Calculated properties

With rev-vdW-DF2 on r²SCAN+rVV10 geometries, we obtain for one Kr atom in GeSe2 in the amorphous state (bottleneck of one cell, d(center–nearest atom) = 2.32 Å in the unperturbed host, guest–host d_min = 3.37 Å for Kr···Se) (remark: not checked against measurements; a learned potential made the glass) a bottleneck energy of the easiest permeation path through the glass, relative to the permeant in vacuum of 0.63 eV and an ETS − E_min for diffusion (TS: highest point of the easiest path through the glass, min: lowest-energy site) of 0.90 eV.
Calculations on one Cl2 molecule in GeS2 in the amorphous state (bottleneck of one cell, d(center–nearest atom) = 2.57 Å in the unperturbed host, guest–host d_min = 2.83 Å for Cl···S) with r²SCAN on r²SCAN+rVV10 geometries (remark: not checked against measurements; a learned potential made the glass; for the intact gas, which may also react with the glass) yield a bottleneck energy of the easiest permeation path through the glass, relative to the permeant in vacuum of 1.04 eV and an ETS − E_min for diffusion (TS: highest point of the easiest path through the glass, min: lowest-energy site) of 1.42 eV.
With PBE0-D3(BJ) on r²SCAN+rVV10 geometries, we obtain for one N2 molecule in GeO2 in the amorphous state (at one cell's bottleneck, in a ring of 8 Ge and 8 O atoms, centred 2.1 Å from the nearest atom of the undisturbed glass, closest contact N to O 2.56 Å) (remark: not checked against measurements; a learned potential made the glass; the top is approximate, as no saddle converged) a bottleneck energy of the easiest permeation path through the glass, relative to the permeant in vacuum of 0.77 eV and an ETS − E_min for diffusion (TS: highest point of the easiest path through the glass, min: lowest-energy site) of 1.05 eV.
Calculations on one Kr atom in amorphous Al3O3N (at one cell's bottleneck, in a ring of 6 Al, 3 N and 3 O atoms, centred 1.59 Å from the nearest atom of the undisturbed glass, closest contact Kr to Al 2.43 Å) with PBE0-D3(BJ) on r²SCAN+rVV10 geometries (remark: not checked against measurements; a learned potential made the glass; bonds of the glass change; one of the path's saddles is unconfirmed, so the barrier may be too low; a lower path may be missing) yield a bottleneck energy of the easiest permeation path through the glass, relative to the permeant in vacuum of 6.31 eV and an ETS − E_min for diffusion (TS: highest point of the easiest path through the glass, min: lowest-energy site) of 4.84 eV.
With r²SCAN+rVV10, we obtain for one triplet O2 molecule in TiSi2O6 in the amorphous state (at one cell's bottleneck, in a ring of 2 Ti, 4 Si and 6 O atoms, centred 1.97 Å from the nearest atom of the undisturbed glass, closest contact O to O 2.52 Å) (remark: not checked against measurements; a learned potential made the glass; the search can miss sites where the gas takes an electron or reacts) a bottleneck energy of the easiest permeation path through the glass, relative to the permeant in vacuum of 0.68 eV, an ETS − E_min for diffusion (TS: highest point of the easiest path through the glass, min: lowest-energy site) of 1.00 eV and a zero-point energy correction to the permeation barrier of 0.05 eV.
Calculations on one H2 molecule in HfAl2O5 in the amorphous state (at one cell's bottleneck, in a ring of 3 Al, 2 Hf and 5 O atoms, centred 1.85 Å from the nearest atom of the undisturbed glass, closest contact H to O 1.79 Å) with PBE0-D3(BJ) on r²SCAN+rVV10 geometries (remark: not checked against measurements; a learned potential made the glass; for the intact gas, which may also react with the glass) yield a bottleneck energy of the easiest permeation path through the glass, relative to the permeant in vacuum of 1.28 eV and an ETS − E_min for diffusion (TS: highest point of the easiest path through the glass, min: lowest-energy site) of 1.21 eV.
Calculations on one He atom in borosilicate glass with an atomic ratio B:Si = 4:15 (modeled as Si30B8O72) (at one cell's bottleneck, in a ring of 6 Si, 2 B and 8 O atoms, centred 2.07 Å from the nearest atom of the undisturbed glass, closest contact He to O 2.26 Å) with PBE0-D3(BJ) on r²SCAN+rVV10 geometries (remark: not checked against measurements; the glass is a bond-switching model) yield a bottleneck energy of the easiest permeation path through the glass, relative to the permeant in vacuum of 0.27 eV and an ETS − E_min for diffusion (TS: highest point of the easiest path through the glass, min: lowest-energy site) of 0.31 eV.
Calculations on one Kr atom in La2Si2O7 in the amorphous state (bottleneck of one cell, d(center–nearest atom) = 1.75 Å in the unperturbed host, guest–host d_min = 2.71 Å for Kr···O) with PBE0-D3(BJ) on r²SCAN+rVV10 geometries (remark: not checked against measurements; a learned potential made the glass; bonds of the glass change; what the saddle joins is unconfirmed; one of the path's saddles is unconfirmed, so the barrier may be too low; a lower path may be missing) yield a bottleneck energy of the easiest permeation path through the glass, relative to the permeant in vacuum of 3.43 eV and an ETS − E_min for diffusion (TS: highest point of the easiest path through the glass, min: lowest-energy site) of 2.74 eV.